crystal & space group & case & theory & remark & computed width of the largest electronic gap close to E$_F$ [eV] & computed HOMO-LUMO energy gap ΔE$_{HL}$ [eV] \\
\hline
HgZn$_3$Se$_2$Te$_2$ & P3m1 & - & HSE06 & - & 0.545 & 0.545 \\
CrO2F2 & P21/c & V substituting for Cr, 1 in 8 & HSE06 & doubtful: this method may have relaxed the cell to another structure than the given one & 3.201 & 3.201 \\